At the RPBE//rev-vdW-DF2 level, the reaction Rh(acac)(cod)* → Rh(acac)* + cod* on Rh(211) precovered with 7.3 CO per nm² (1.78 nm² cell, acac: acetylacetonate, cod: 1,5-cyclooctadiene) (remark: DFT didn't follow the whole path) shows a transition-state energy referenced to the vapor-phase reactant of 5.72 eV.
According to DFT-HSE06, Cl interstitial near the amorphous Al$_{2}$O$_{3}$/amorphous InGa$_{3}$Zn$_{2}$O$_{8}$ interface (1.3 Å into amorphous InGa$_{3}$Zn$_{2}$O$_{8}$ from interface 2, bonded to 1 Ga + 1 In + 1 Zn at charge +1 and to 1 Ga + 1 Zn at charge -1) (remark: one site in one model; a metastable level; the glass itself may hold the carrier; includes a wider rearrangement of the stack; involves a charge at which the stack's own anions bond to each other; the defect moves or rebonds away from this site; not converged with the cell's size; this method missed its lab check) has an E(+1/0) − E$_{V}$, with E$_{V}$ of amorphous InGa$_{3}$Zn$_{2}$O$_{8}$ of 2.17 eV, an E$_{CBM}$(a-InGa$_{3}$Zn$_{2}$O$_{8}$) − ε(+1/0) of 0.69 eV, an E(+1/0) − E$_{V}$, with E$_{V}$ of amorphous Al$_{2}$O$_{3}$ of 1.79 eV and an E$_{CBM}$(a-Al$_{2}$O$_{3}$) − ε(+1/0) of 3.65 eV.
At the TASK on r²SCAN geometries level, GaN (P63mc) with Cl on 1.39% of the N sites (6.1×10²⁰ cm⁻³) (periodic array of neutral dopants, at the undoped r2SCAN lattice, no spin-orbit coupling) (remark: not checked against measurements) shows a band velocity at the Fermi surface normalized to the undoped band's (corrected for the dopant array's band folding) of 0.99, a spectral weight of the unfolded band at the Fermi surface of 91 %, a contribution of chlorine orbitals to the band on the Fermi surface (FS) of 0.3 % and a projected weight of the undoped band on the atom to be replaced, at the Fermi surface of 0.9 %.
At the optB88-vdW on rev-vdW-DF2 geometries level, an ordered monolayer of the sulfonic acid C6H6O3S (R-SO3H → RSO3* + ½ H2, R = phenyl) on bare (111)-oriented iridium surface (Γ = 5.24 molecules nm⁻², 2/cell) (remark: not checked against measurements; a thicker slab probably binds a little more strongly) shows a reaction energy per molecule relative to the uncoated surface and gas-phase molecules (negative = favorable) of -1.41 eV.
At the DFT-PBEsol level, bulk fcc Cu without defects (0 K tensile loading normal to (551), laterally clamped and unsheared, slip excluded by the minimal cell, tension-positive convention) shows a normal stress at 0% strain of 0.1 GPa, a normal stress at 3% strain of 6.6 GPa, a normal stress at 6% strain of 11.6 GPa, a normal stress at 9% strain of 15.5 GPa, a normal stress at 12% strain of 18.4 GPa and a normal stress at 15% strain of 20.0 GPa.
At the harmonic transition-state theory on r²SCAN+rVV10//rev-vdW-DF2 level, the SiH$_{3}$CH$_{3}$* → CH$_{3}$* + SiH$_{3}$* step on Si-terminated tetragonal-phase WSi$_{2}$(112) at a pre-coverage of 14.5 Si nm⁻² (surface cell area 1.24 nm²) (remark: the same calculation in rev-vdW-DF2 missed its lab check on clean surfaces' barriers; the surface itself rearranges; the layer rearranges into a lower form than its reference; an adsorbed state may be short-lived; the search may have missed a lower arrangement of the layer) shows a decadic logarithm of the forward rate coefficient in s⁻¹ at 200 °C of -7.9, a decadic logarithm of the forward rate coefficient in s⁻¹ at 300 °C of -4.4 and a decadic logarithm of the forward rate coefficient in s⁻¹ at 400 °C of -2.0.
According to DFT (LDA), layered hexagonal (held flat) AlN with Si on 2.08% of the cation sites and C on 2.08% of the anion sites (stress-free, one quasi-random Al47SiCN47 cell) (remark: not checked against measurements) has an energy above the wurtzite phase of 194.4 meV per formula unit.
According to r²SCAN on r²SCAN+rVV10 geometries, an O atom (in C2H3O2; bonded to C, and to La of the surface; accepting an H bond from O; one of 2 alike) of reacted acetic acid (split into C2H3O2 (on La) and H (on O)) on hydroxylated hexagonal La$_{2}$O$_{3}$(0001) surface at a coverage of 10.0 OH nm⁻² (at a coverage of 0.83/nm²) (remark: one of several forms of this termination; the surface is metastable, as it has a lower form; other products may be lower) has an initial-state Bader charge of O (no core hole) of -1.29 e.
At the LAK on r²SCAN geometries level, an O atom (of a hydroxyl; neighbours Ga at 1.88 Å (which has 5 O), Zn at 2.02 Å (4 O); H at 0.994 Å; 0.99 Å from the defect) at interstitial H (charge +1; as a hydroxyl; nearest metals Zn at 2.2 Å, Ga at 2.3 Å, Zn at 2.4 Å, Zn at 2.6 Å and Ga at 2.6 Å) in amorphous Ga-Zn oxide (Ga:Zn = 1:1) (remark: such values missed their lab check; a learned potential made the glass; the sign means little, as η is near 1) shows a NQCC C_Q for ¹⁷O of -5.22 MHz and a quadrupolar asymmetry of 0.80.
According to r²SCAN+rVV10//rev-vdW-DF2, amidine formation on Co(0001) via Me-amd(ad) + HCOOH(ad) → HMe-amd(ad) + HCOO(ad) (HMe-amd: N,N'-dimethylacetamidine, Me-amd: N,N'-dimethylacetamidinate) (remark: the same calculation in rev-vdW-DF2 missed its lab check) has an activation energy relative to the separately adsorbed reactants of 0.37 eV.
At the DFT-r2SCAN level, Pd on W's site in WC [P-6m2] (remark: not checked against measurements) shows a solution energy of Pd relative to bulk Pd and bulk W of 3.73 eV.
According to DD-r²SCAN, the La–Ti complex (LaZr–TiHf) in ordered Hf$_{0.5}$Zr$_{0.5}$O$_{2}$ [No. 7] (ordered alloy, ground-state structure in each charge state) (remark: not checked against measurements) has a relaxation volume (charge state -1, electron reservoir at the VBM) of 9.8 Å^3, a relaxation volume at charge -1, Fermi level at the bottom of the conduction band of 7.7 Å^3, a dΔE_f/dε for (001) in-plane biaxial strain (positive in tension), q = -1, ε$_{F}$ = 0 at the VBM of -183 meV/% and a strain derivative of the defect formation energy under uniaxial tension along [100], charge state -1, Fermi level at the VBM of -30 meV/%.
At the r²SCAN+rVV10//rev-vdW-DF2 level, adsorbed CHOH splitting into adsorbed CH and OH on the η2-CuAl(001) slab (Al/Cu-terminated, axes b < c < a) (remark: the same calculation in rev-vdW-DF2 missed its lab check) shows a reaction barrier measured from the adsorbed reactant of 0.27 eV.
At the optB86b-vdW on r²SCAN geometries level, substitutional Zr on the Al site ($\mathrm{Zr_{Al}}$) in hexagonal AlCV$_{2}$ [No. 194] (remark: not checked against measurements) shows a solution energy of Zr relative to bulk Zr and bulk Al of 1.01 eV.
According to PBEsol ΔSCF on r²SCAN+rVV10 geometries, a surface As atom (bonded to 3 Ga, and to Si of the adsorbate; 0.3 Å below the adsorbate-free surface's top heavy atom) beside the adsorbed product of the step SiH3(NiPr2) → SiH3* + NiPr2* on bare GaAs(110) (coverage 0.74 per nm²) (remark: its lab check passed, but had no case like this; its calibration, in a metal, may not carry over; the product may have lower forms) has an As 3d5/2 core-level binding energy (CLBE, from the surface's pre-adsorption vacuum level, aligned to one measured peak) of 46.05 eV.
At the RPBE//rev-vdW-DF2 level, ring ligand detachment from adsorbed Ti(cyclo[CCHCHCHCH]) to form Ti* and cyclo[CCHCHCHCH]* on the mixed Si–Ti termination of Ti$_{5}$Si$_{3}$(0001) (remark: this method puts whole depositions too far uphill; the program warned about an electronic state) shows a Δ$_{r}$E for separately adsorbed species of 0.55 eV.
At the DD-PBE0 on HSE06 geometries level, the Zn–Zr complex (ZnAl–ZrAl) in w-AlN (charge +1, spin 1/2, about Cs symmetry, nucleus: Zn with 4 N at 1.96 to 2.18 Å, part of the defect, 2.18 Å from the atom with the most spin) shows a C$_{Q}$(⁶⁷Zn) of 49.0 MHz and a N↑ − N↓ in the atom's Voronoi cell of 0.051 electrons.
At the rev-vdW-DF2 level, AlH3(N(CH3)3) adsorbed on Al-terminated γ-TiAl(110) precovered with 7.3 Br per nm² (surface cell area 1.37 nm²) (remark: the surface itself rearranges; the layer rearranges into a lower form than its reference; an adsorbed state may be short-lived; it may split as it lands; the layer has a lower arrangement that the search missed; may include a further rebuilding of the surface) shows a shortest bond between an Al atom of the adsorbate and an Al atom of the surface of 2.88 Å, a nearest surface Al distance from adsorbate H of 1.74 Å, an Al–N bond distance in the adsorbate of 2.07 Å, a C–N bond distance in the adsorbate of 1.49 Å and a maximum Al-H bond length within the adsorbate of 1.74 Å.
At the PBEsol on HSE06 geometries level, the In–Mn complex (InGa–MnGa) in alpha-GaN (charge +2, spin 1, about C1 symmetry, nucleus: Ga with 4 N at 1.92 to 2.05 Å, 3.21 Å from the atom with the most spin) shows a nuclear quadrupole coupling constant (NQCC) of gallium-69 of 29.9 MHz and a N↑ − N↓ in the atom's Voronoi cell of 0.010 electrons.
At the DFT-r2SCAN level, cubic Ni$_{3}$Si [No. 221] (L1_2 phase) shows a Bader charge of Ni on the site with 8 Ni and 4 Si neighbors of -0.17 e and a Bader charge of Si on the site beside 12 Ni of 0.50 e.
According to r²SCAN ΔSCF on r²SCAN+rVV10 geometries, a C atom (in C3H9Si; bonded to 3 H and Si; one of 3 alike) of the adsorbed product of the step O-H* + SiMe3(NMe2) → O-SiMe3* + HNMe2 on Si$_{3}$N$_{4}$(0001) (β phase, OH: 6.0 nm⁻², NH: 6.0 nm⁻²) (at a coverage of 0.67/nm²) (remark: not checked against measurements; the surface is metastable, as it has a lower form; the product may have lower forms) has a C 1s BE shift referenced to C attached to 3 H and one Si in TMSDMA vapor of -0.02 eV.
According to G0W0@ωB97X-D3(BJ)//ωB97X-D3(BJ), gaseous MoCl2Br2 (name: dibromodichloromolybdenum) (remark: not checked against measurements) has a BE of occupied level 1 (levels counted from the highest, degeneracies grouped) of 9.0 eV, a BE of occupied level 2 (levels counted from the highest, degeneracies grouped) of 10.9 eV, a BE of occupied level 3 (levels counted from the highest, degeneracies grouped) of 11.2 eV, a BE of occupied level 4 (levels counted from the highest, degeneracies grouped) of 11.5 eV, a BE of occupied level 5 (levels counted from the highest, degeneracies grouped) of 12.0 eV and a BE of occupied level 6 (levels counted from the highest, degeneracies grouped) of 12.3 eV.
According to r²SCAN+rVV10, m-HfO$_{2}$ in P21/c co-substituted on the anion sublattice by N (3.12%) and H (3.12%) (no applied stress or strain, modeled with a Hf$_{32}$O$_{60}$N$_{2}$H$_{2}$ cell) (remark: not checked against measurements) has a shortest pseudocubic lattice parameter of 5.104 Å, a middle pseudocubic lattice parameter of 5.170 Å and a largest pseudocubic lattice parameter of 5.278 Å.
At the DFT-HSE06 level, the Mg–Si complex (MgSi–SiC) in 4H-CSi [No. 186] (4H polytype, charge -1, spin 1/2, on the quasi-cubic site of C and the quasi-cubic site of Si, about C3v symmetry, nucleus: Si with 4 C at 1.90 to 1.91 Å, 3.26 Å from the atom with the most spin) shows a N↑ − N↓ in the atom's Voronoi cell of 0.006 electrons, an atomic s spin population ρ$_{s}$ (PAW sphere) of 0.003 electrons and a spin-up minus spin-down p occupation in the atom's PAW sphere of -0.001 electrons.
According to binary-encounter-Bethe (BEB) theory on G0W0 levels//ωB97X-D3(BJ), gaseous As(NEt2)2(OH) (name: bis(diethylamino)(hydroxy)arsine) (remark: this method missed its lab check) has a maximum total electron-impact ionization cross section of 34.6 Å².
At the DFT-r2SCAN level, substitutional Ag on the Ti site (AgTi) in antiferrodistortive O$_{3}$SrTi (spin magnetic moments of 1 and 0 μB in charge states -2 and -3, respectively) (remark: depends on the cell's size; may include a distortion of the host itself; this method missed its lab check) shows a trap level E$_{t}$ − E$_{v}$ (2−/3−) of 1.65 eV and a trap depth E$_{c}$ − E$_{t}$ (2−/3−) of 0.66 eV.
According to rev-vdW-DF2, CoI$_{2}$(a) → CoI(a) + I(a) on CoSi$_{2}$(110)-Co/Si (remark: this method missed its lab check; DFT didn't follow the whole path) has a reaction barrier measured from the adsorbed reactant of 0.08 eV.
According to rev-vdW-DF2 with spin-orbit coupling, monolayer GaSe on a polar monolayer of α-In2Se3-type In2Te3 (2×2 on √3×√3 cells, rotated by 30°, the polar layer strained to fit, the polar layer's dipole away from GaSe, which lies on its sixfold side) (remark: not checked against measurements) has a valence band top relative to E$_{vac}$ on the upper side, at the folded-zone Γ point of the supercell of -5.446 eV, a contribution of layer 1 from the bottom to the valence band maximum of 100 %, a contribution of layer 2 from the bottom to the valence band maximum of 0.00 %, a conduction band minimum at the supercell Γ point relative to the vacuum level above of -4.901 eV, a CBM weight on layer 1 from the bottom of 89 % and a CBM weight on layer 2 from the bottom of 11 %.
According to r²SCAN+rVV10 on rev-vdW-DF2 geometries, an ordered monolayer of the thiol C4H10S (R-SH → RS* + ½ H2, R = butyl) on clean ZrN(100) surface (remark: not checked against measurements; a small difference, which magnifies errors) has an incremental reaction energy per added molecule (3.18 → 3.82 nm⁻², negative if exothermic) of -2.3 eV and an incremental reaction energy per added molecule (3.82 → 4.77 nm⁻², negative if exothermic) of -2.2 eV.
At the RPBE on r²SCAN+rVV10 geometries level, an isolated Cr atom on suspended defect-free single-layer 2H-MoS$_{2}$, strained 2% biaxially in tension (remark: the same calculation in r2SCAN+rVV10 missed its lab check) shows an E$_{bind}$ at the most favourable binding site, free-atom reference, positive when bound of 0.85 eV and an E$_{TS}$ (through-sheet penetration, free atom = 0) of 0.94 eV.
According to r²SCAN+rVV10//rev-vdW-DF2, the surface reaction CH$_{3}$CH$_{2}$CH$_{2}$CH$_{2}$(ads) → CH$_{3}$CH$_{2}$CH$_{2}$CH(ads) + H(ads) on ScSi(010) with mixed Sc/Si termination (c < a < b) (remark: not checked against measurements) has a Δ$_{r}$E for separately adsorbed species of 0.77 eV.
At the DD-PBE0 on HSE06 geometries level, a substitutional Nb atom (NbC) in cubic diamond (C) (charge -1, spin 1, about Td symmetry, nucleus: C with 3 C at 1.49 Å and 1 Nb at 1.90 Å, 1.9 Å from the atom with the most spin, mean of 4 alike) shows a ¹³C isotropic hyperfine parameter a$_{iso}$ of -11.1 MHz, a b(¹³C) (where A∥ = a + 2b) of 0.31 MHz and a N↑ − N↓ in the atom's Voronoi cell of 0.050 electrons.